ordered Sn₀.₁₂₅Si₀.₈₇₅ (space group P-4m2), -1% (001) biaxial strain | rVV10 | E(ε) − E(0) 2.118 meV atom⁻¹ | average of the two in-plane principal stresses (tension taken as positive) -1.489 GPa
CsK2ScP2O8 (space group P-3m1), +2.4% uniaxial strain along [11-20] | PET-OMAD-S (machine-learned potential) | E(ε) − E(0) 3.476 meV atom⁻¹ | uniaxial stress (tension positive) 3.130 GPa
AgBHg₂Se₄ (space group I-4), (001) biaxial strain, ε_∥ = +1.6%, ε_⊥ = 0 | optPBE-vdW | E(ε) − E(0) 3.991 meV atom⁻¹ | average of the two in-plane principal stresses (tension taken as positive) 1.581 GPa
CaF₆Ni (space group R-3), under uniaxial strain of +3% in the [1-100] direction | PET-MAD-S 1.6+D3(BJ) (machine-learned potential) | E(ε) − E(0) 0.785 meV atom⁻¹ | uniaxial stress (tension positive) 0.676 GPa